Within r2SCAN meta-GGA, Mg4Ir2InSi in #187 is found to have a n(Si 3p) per atom summed over filled states of 3.4 and a band center ε_3p − E_F of occupied Si states of -3.44 eV.
Within HSE06 hybrid DFT, K2IrCl5·H2O in #62 is found to have a computed band gap of 3.42 eV.
Within r2SCAN+rVV10, Rb2CaPaSe4 in #10 is found to have a net magnetization of 0.00 μB/atom.
WMoRuIr in Pmmm was studied in r2SCAN meta-GGA, where its elastic stiffness C44 equals 258 GPa, its elastic stiffness C55 equals 204 GPa and its elastic stiffness C66 equals 201 GPa.
Within r2SCAN+rVV10, Sn-119 Mossbauer data on Sn3SeS2 in #71 is found to have a mean isomer shift δ with respect to CaSnO3 or SnO2 of 3.76 mm/s.
Within r2SCAN+rVV10, Tl3ScSb2Se6 in #12 is found to have a n(Tl 6s) per atom summed over filled states of 1.9, a DOS-weighted average of E − E_VBM over occupied Tl 6s states of -4.93 eV, a n(Tl 6p) per atom summed over filled states of 1.0, a n(Sc 3d) per atom summed over filled states of 1.6, a n(Sb 5s) per atom summed over filled states of 1.9 and a DOS-weighted average of E − E_VBM over occupied Sb 5s states of -8.32 eV.
Within r2SCAN meta-GGA, Ti3TaAl2 in P-3m1 is found to have an average imaginary part of the interband relative permittivity (800–2500 nm) of 32.
Fe7Co in #123 was studied in r2SCAN meta-GGA, where its volume equals 11.6 Å3/atom.
ScHf3 in #25 was studied in r2SCAN meta-GGA, where its orbital-resolved DOS at E_F for Sc 3d (eV⁻¹ per Sc atom) equals 0.45 and its orbital-resolved DOS at E_F for Hf 5d (eV⁻¹ per Hf atom) equals 0.61.
La2Ir3GaSi4 in #115 was studied in r2SCAN meta-GGA (remark: metallic, and in good metals electrons carry most of the heat), where its bulk-to-shear modulus ratio equals 3.67, its longitudinal sound velocity equals 4.64 km s⁻¹, its sound velocity v_T (shear mode) equals 2.08 km s⁻¹, its Debye-averaged speed of sound equals 2.34 km s⁻¹, its Debye temperature (Θ_D) equals 266 K and its κ_L,min equals 0.71 W m-1 K-1.
CoFe2Se4 in #12 was studied in r2SCAN meta-GGA, where its fractional change in magnetic moment per fractional change in volume equals 0.22.
RbICl4 in #140 was studied in HSE06 hybrid DFT, where its computed band gap equals 3.46 eV.
TlBaPuCl6 in Cc was studied in r2SCAN+U, where its ΔE_hull equals 59 meV/atom and its density ρ equals 4.94 g/cm^3.
NiMoO4 in #14 was studied in HSE06 hybrid DFT, where its computed band gap equals 4.47 eV. When NiMoO4 (C2/m) is measured, the band gap is 2.2 eV.
Within r2SCAN meta-GGA, Ba4RhAg2 in C2/m is found to have an elastic stiffness C44 of 13.4 GPa, an elastic stiffness C55 of 10.2 GPa, an elastic stiffness C66 of 12.2 GPa, an elastic stiffness C15 of -0.6 GPa, an elastic stiffness C25 of 0.2 GPa and an elastic stiffness C35 of -3.1 GPa.
Y2FeNi3P4 in P-4m2 was studied in r2SCAN meta-GGA, where its volume equals 14.3 Å3/atom.
MgTiNiIr in F-43m was studied in r2SCAN meta-GGA, where its magnitude of the Ni spin magnetic moment with spin-orbit coupling equals 0.45 Bohr magnetons and its net spin moment with SOC equals 0.57 μB per formula unit.
Within r2SCAN meta-GGA, La2Rh3PdAs4 in #115 is found to have an orbital-resolved DOS at E_F for La 5d (eV⁻¹ per La atom) of 0.48, an orbital-resolved DOS at E_F for La 4f (eV⁻¹ per La atom) of 0.10, an orbital-resolved DOS at E_F for Rh 4d (eV⁻¹ per Rh atom) of 0.68, an orbital-resolved DOS at E_F for Pd 4d (eV⁻¹ per Pd atom) of 0.47, an orbital-resolved DOS at E_F for As 4s (eV⁻¹ per As atom) of 0.043 and an orbital-resolved DOS at E_F for As 4p (eV⁻¹ per As atom) of 0.35.
C14H28CoNa2O20 in P-1 was studied in r2SCAN+U+rVV10, where its bulk-to-shear modulus ratio equals 2.18, its longitudinal sound velocity equals 5.04 km s⁻¹, its sound velocity v_T (shear mode) equals 2.69 km s⁻¹, its Debye-averaged speed of sound equals 3.01 km s⁻¹, its Debye temperature (Θ_D) equals 437 K and its κ_L,min equals 1.4 W m-1 K-1.
ScHfSi2 in Amm2 was studied in r2SCAN meta-GGA, where its mean Sc Bader volume equals 11.0 Å3, its mean Hf Bader volume equals 15.6 Å3 and its mean Si Bader volume equals 21.4 Å3.
Hf6GeAs3P2 in #12 was studied in r2SCAN meta-GGA, where its n(As 4s) per atom summed over filled states equals 1.5, its band center ε_4s − E_F of occupied As states equals -12.06 eV, its n(As 4p) per atom summed over filled states equals 3.8, its band center ε_4p − E_F of occupied As states equals -4.03 eV, its n(P 3p) per atom summed over filled states equals 3.8 and its band center ε_3p − E_F of occupied P states equals -4.75 eV.
Within r2SCAN meta-GGA, Pt2InBi in #187 is found to have a C_abs/V of a small sphere in water (400–700 nm) of 15 μm²/μm³ and a C_abs/V of a small sphere in water (700–1350 nm) of 4.9 μm²/μm³.
CoMnIO6 in P-31c was studied in r2SCAN+U, where its V_zz(O) equals -13.0 ×10²¹ V/m², its O quadrupolar asymmetry parameter η_Q equals 0.96, its magnitude of C_Q(O) equals 8.02 MHz and its O NQR frequency ν_NQR (highest line) equals 2.13 MHz.
Within r2SCAN meta-GGA, Sr2NiAuSn4 in #38 is found to have an elastic stiffness C44 of 23.4 GPa, an elastic stiffness C55 of 37.2 GPa and an elastic stiffness C66 of 31.5 GPa.
Within r2SCAN meta-GGA, β′-LiZr2(PO4)3 is found to have a m_e* of 17.00 m0.
Within r2SCAN meta-GGA, Sr4O(SeO3)Se2 in #6 is found to have a ΔE_hull of 116 meV/atom, a cohesive energy of 4.60 eV/atom and a density ρ of 4.44 g/cm^3.
Ti2MnRh2CuAl2 in P-4m2 was studied in r2SCAN meta-GGA, where its V_zz(Ti) equals -1.33 ×10²¹ V/m², its Ti quadrupolar asymmetry parameter η_Q equals 0.97, its magnitude of C_Q(Ti) equals 7.97 MHz, its Ti NQR frequency ν_NQR (highest line) equals 1.54 MHz, its V_zz(Mn) equals -1.61 ×10²¹ V/m² and its Mn quadrupolar asymmetry parameter η_Q equals 0.00.
CdOsBr6 in #12 was studied in r2SCAN+rVV10, where its enthalpy of formation equals -0.48 eV/atom.
Within r2SCAN meta-GGA, PbVO2(PO4) in P21/c is found to have an elastic stiffness C46 of -6.6 GPa.
Within r2SCAN meta-GGA, SrY5In6 in #71 is found to have a real dielectric function ε_1(633 nm) of -0.77 and an imaginary part of the dielectric constant at a wavelength of 633 nm of 26.
Within r2SCAN meta-GGA, Pd7ZnP2 in #139 is found to have a volume of 14.9 Å3/atom.
BaS6 in #61 was studied in r2SCAN+rVV10, where its electron effective mass m_n* (density of states) equals 1.1 m0, its N_C (300 K) equals 3.1e+19 cm⁻³, its energy offset of the second conduction band from the first equals 0.00 eV, its hole effective mass m_p* equals 3.1 m0, its m*_DOS,h equals 5.3 m0 and its N_v at 300 K equals 3.1e+20 cm⁻³.